[BLYP] ordered Zr0.5Ti0.5As in P-6m2, No. 187, P-6m2 atomic arrangement with 9% mixed pairs: cell volume per atom = 20.1 A^3/atom
[PBE] hafnium zirconium selenide (Hf2ZrSe6), sheet, under an in-plane biaxial strain of +3%: electron affinity χ = 4.97 eV
[PBEsol] CuSbF4 in Cmmm, at 4 GPa: calculated bandgap = 0.00 eV
[r2SCAN] Li8GeO6 in P63cm: hole effective mass (harmonic mean over directions) = 2.362 m0
[PBE] zinc aluminate spinel: enthalpy of formation = -2.63 eV/atom [observed: formation enthalpy = -2071 kJ/mol (298 K)]
[GFN1-xTB (tight binding)] Ga2Al2PAs3 in Cm, +1% uniaxial strain along [100]: cell volume per atom = 22.6 A^3/atom
[PBEsol] In5AlN6 in Cm: cell volume per atom = 14.6 A^3/atom
[PBEsol] ZrGeSi2O8 in Pm, No. 6: crystallographic density Dx = 5.114 g/cm3, ⟨dNN⟩ = 1.839 Å, cell parameter a = 4.391 Å, lattice constant b = 2.870 Å, cell length c = 8.968 Å, conventional-cell β = 90.01 deg
[vdW-DF-cx] RuNiAl2 intermetallic in P4/mmm, No. 123: cell volume per atom = 12.7 A^3/atom
[rev-vdW-DF2] SbTaS4 in P-6m2, No. 187: density of states N(E) averaged over approximately EF ± 0.2 eV = 0.585 states/eV per atom
[SevenNet-l3i5 (machine-learned potential)] ordered Ga0.25Al0.75P in Cc, No. 9: cell volume per atom = 20.8 A^3/atom
[r2SCAN] sodium manganese tantalum oxide (NaMnTaO5) in C2/c, No. 15: net magnetization = 0.38 μB per atom